Computed values

According to r2SCAN+rVV10, orthorhombic BaTeSe3 (space group No. 62) has an electron effective mass along b of 0.56 m_e, an electron effective mass me* along the a direction of 0.76 m_e and an electron effective mass along c of 2.1 m_e.